First-principles data

At the r2SCAN level, Cl trapped at a vacancy of O in IrO2 (No. 136) (Cl coordinated by 3 Ir and 5 O) shows a shortest Cl-Ir distance of 2.15 Å, a shortest Cl-O distance of 2.56 Å and a distance of Cl from the nearest ideal O site (a vacated one) of 0.31 Å.